Within r2SCAN, Ga2AlP2As [I-4m2] (at a pressure of 1 GPa) is found to have a minimum optical phonon frequency ω_min at the Γ point (imaginary modes negative) of 92.57 cm-1, an average κ_L at 300 K of 34.15 W/mK, a lattice contribution to the thermal conductivity normal to the c axis at 300 K of 38.15 W/mK and a directionally averaged lattice thermal conductivity at 300 K without isotope scattering of 34.77 W/mK.

Within r2SCAN, double perovskite MgLa2GeO6 (at a pressure of 20 GPa) is found to have a minimum optical phonon frequency ω_min at the Γ point (imaginary modes negative) of 46.54 cm-1.

YZrSnC (yttrium zirconium tin carbide) [P6_3mc] was studied in MACE-MPA-0 (machine-learned potential), where its minimum optical phonon frequency ω_min at the Γ point (imaginary modes negative) equals 41.81 cm-1.

Within LDA, MgCu2Ga intermetallic [P4/mmm] is found to have a minimum optical phonon frequency ω_min at the Γ point (imaginary modes negative) of 74.22 cm-1.

Within PET-OMat-S (machine-learned potential), Al5P3Bi2 [R3m] is found to have a minimum optical phonon frequency ω_min at the Γ point (imaginary modes negative) of 29.83 cm-1.

Within PET-OMat-S (machine-learned potential), CaZn3Ge (calcium zinc germanide) [P4mm] is found to have a minimum optical phonon frequency ω_min at the Γ point (imaginary modes negative) of 64.40 cm-1.

ZrHfPt intermetallic [P4/nmm] (using the ZrTiPt cell parameters) was studied in r2SCAN, where its minimum optical phonon frequency ω_min at the Γ point (imaginary modes negative) equals 84.83 cm-1.

Within PBEsol, Li2GeTe3 [Imm2] is found to have a minimum optical phonon frequency ω_min at the Γ point (imaginary modes negative) of 14.09 cm-1.

AgCuAl2 intermetallic [Pmm2] was studied in PBEsol, where its minimum optical phonon frequency ω_min at the Γ point (imaginary modes negative) equals 91.26 cm-1, its total EPC strength λ equals 0.222 and its average distance an electron travels between collisions at 300 K equals 22.67 nm.

2H-metallic silver ([0001]–[11-20] shear strain: +2.25%) was studied in r2SCAN, where its minimum optical phonon frequency ω_min at the Γ point (imaginary modes negative) equals 63.06 cm-1.

Within PBEsol, AuIn2Ga intermetallic [R3m] is found to have a minimum optical phonon frequency ω_min at the Γ point (imaginary modes negative) of 75.44 cm-1.

W3S8O [Cmmm] (at a pressure of 6 GPa) was studied in r2SCAN, where its minimum optical phonon frequency ω_min at the Γ point (imaginary modes negative) equals -456.4 cm-1.

Within rVV10, V3S2 (vanadium sulfide) [I4/mmm] is found to have a minimum optical phonon frequency ω_min at the Γ point (imaginary modes negative) of 80.70 cm-1.

Within HSE03+SOC, ordered Rb2S0.5Se0.5 [P4/mmm] ((001) plane strained biaxially by +1%) is found to have a minimum optical phonon frequency ω_min at the Γ point (imaginary modes negative) of 44.38 cm-1.

Within PBEsol, SnO2 (tin(IV) oxide) [Ama2] is found to have a minimum optical phonon frequency ω_min at the Γ point (imaginary modes negative) of 13.26 cm-1.

Ba3La3AlGa2Si3 [C2] was studied in PBEsol, where its minimum optical phonon frequency ω_min at the Γ point (imaginary modes negative) equals 58.90 cm-1.

TaZnGaMg intermetallic [I-4m2] was studied in r2SCAN, where its minimum optical phonon frequency ω_min at the Γ point (imaginary modes negative) equals 113.8 cm-1.

Within PBEsol, Rb3InP2 (rubidium indium phosphide) [Ibam] is found to have a minimum optical phonon frequency ω_min at the Γ point (imaginary modes negative) of 41.13 cm-1.

Sc2AuCuGe2 (scandium gold copper germanide) [P3m1] was studied in PBEsol, where its minimum optical phonon frequency ω_min at the Γ point (imaginary modes negative) equals 97.24 cm-1.

Cd2Hg3Zn3Te8 (cadmium mercury zinc telluride) [P3m1] was studied in r2SCAN, where its minimum optical phonon frequency ω_min at the Γ point (imaginary modes negative) equals 14.19 cm-1, its average κ_L at 300 K equals 1.149 W/mK, its lattice contribution to the thermal conductivity normal to the c axis at 300 K equals 1.347 W/mK and its directionally averaged lattice thermal conductivity at 300 K without isotope scattering equals 1.162 W/mK.

Within r2SCAN, MgZrTiO5 (magnesium zirconium titanium oxide) [Cmc2_1] (at a pressure of 4 GPa) is found to have a minimum optical phonon frequency ω_min at the Γ point (imaginary modes negative) of 101.5 cm-1, a direction-averaged optical dielectric constant of 4.160 and a polarization-averaged long-wavelength refractive index of 2.040.

Within r2SCAN, RbGaSbH [P3m1] is found to have a minimum optical phonon frequency ω_min at the Γ point (imaginary modes negative) of 73.05 cm-1.

Within HSE06, WMoRhCu [Pmmm] is found to have a minimum optical phonon frequency ω_min at the Γ point (imaginary modes negative) of 130.8 cm-1.

Within PBEsol, LaAg4Zn2 intermetallic [I4/mmm] is found to have a minimum optical phonon frequency ω_min at the Γ point (imaginary modes negative) of 55.50 cm-1, a phonon resistivity ρ_ph perpendicular to c at T = 300 K of 22.22 μΩ cm, a phonon resistivity ρ_ph parallel to c at T = 300 K of 17.47 μΩ cm, a total EPC strength λ of 0.444 and an average distance an electron travels between collisions at 300 K of 6.788 nm.

CaAl2S4 (calcium thioaluminate) [I422] was studied in PBEsol+SOC, where its minimum optical phonon frequency ω_min at the Γ point (imaginary modes negative) equals 75.16 cm-1.

In2Al2NP3 [P3m1] was studied in PBEsol, where its minimum optical phonon frequency ω_min at the Γ point (imaginary modes negative) equals 56.34 cm-1.

Mg4SSe3 [Cm] was studied in PBEsol, where its minimum optical phonon frequency ω_min at the Γ point (imaginary modes negative) equals 56.93 cm-1.

NaInZrF6 (sodium indium zirconium fluoride) [P312] was studied in PBEsol, where its minimum optical phonon frequency ω_min at the Γ point (imaginary modes negative) equals 50.94 cm-1, its direction-averaged optical dielectric constant equals 2.439, its polarization-averaged long-wavelength refractive index equals 1.562 and its linear birefringence (e-ray index minus o-ray index) equals 0.017.

Within r2SCAN, MgYAu2Cd2 intermetallic [P-3m1] is found to have a minimum optical phonon frequency ω_min at the Γ point (imaginary modes negative) of 46.90 cm-1.

PtAl4 intermetallic [R-3m] was studied in PBEsol, where its minimum optical phonon frequency ω_min at the Γ point (imaginary modes negative) equals 85.19 cm-1.

Within PBEsol, ordered W0.25Mo0.75N [Pmm2] is found to have a minimum optical phonon frequency ω_min at the Γ point (imaginary modes negative) of 118.9 cm-1, a total EPC strength λ of 1.194 and an average distance an electron travels between collisions at 300 K of 2.530 nm.

RbNa4CuO2Se [P4/mmm] was studied in PBEsol, where its minimum optical phonon frequency ω_min at the Γ point (imaginary modes negative) equals 61.05 cm-1, its direction-averaged optical dielectric constant equals 3.733 and its polarization-averaged long-wavelength refractive index equals 1.932.